Computed values

Compound	Symmetry	Method	Result
V4CrPt5 intermetallic	P4/mmm	r2SCAN	DOS at EF with SOC 0.61 per eV per atom; atomization energy per atom with SOC 5.37 eV per atom
CrU2Se6 (chromium uranium selenide)	P2_1/c	r2SCAN	DOS at EF with SOC 0.47 per eV per atom
SrZnSn intermetallic	P6_3/mmc	r2SCAN	DOS at EF with SOC 0.25 per eV per atom
Ta8WMo2 intermetallic	C2/m	r2SCAN	DOS at EF with SOC 0.85 per eV per atom
VFePt2 intermetallic	P4/mmm	r2SCAN	DOS at EF with SOC 0.56 per eV per atom; atomization energy per atom with SOC 5.37 eV per atom
Y2Pt8As (yttrium platinum arsenide)	Amm2	r2SCAN	DOS at EF with SOC 0.43 per eV per atom
NiAs-type PtSn	-	r2SCAN	DOS at EF with SOC 0.35 per eV per atom
Au2CuGa intermetallic	P4/mmm	r2SCAN	DOS at EF with SOC 0.27 per eV per atom
Ca2CrPt7P3 (calcium chromium platinum phosphide)	I-4m2	r2SCAN	DOS at EF with SOC 0.40 per eV per atom; atomization energy per atom with SOC 5.02 eV per atom
YCoSn2 intermetallic	Immm	r2SCAN	DOS at EF with SOC 0.42 per eV per atom
Ti3TaMn8 intermetallic	P3m1	r2SCAN	DOS at EF with SOC 0.48 per eV per atom; atomization energy per atom with SOC 4.06 eV per atom
FeCo4Pt	P6/mmm	r2SCAN	DOS at EF with SOC 0.63 per eV per atom; atomization energy per atom with SOC 4.76 eV per atom
BiHfSnO6 (bismuth hafnium tin oxide)	P4_2nm	r2SCAN	DOS at EF with SOC 0.20 per eV per atom
Ag2Au4Zn5 intermetallic	C2/m	r2SCAN	DOS at EF with SOC 0.27 per eV per atom
YBi2Cu2O4Te2	I4/mmm	r2SCAN+rVV10	DOS at EF with SOC 0.17 per eV per atom
Rh4Pt5 intermetallic	I4/mmm	r2SCAN	DOS at EF with SOC 1.45 per eV per atom; atomization energy per atom with SOC 5.22 eV per atom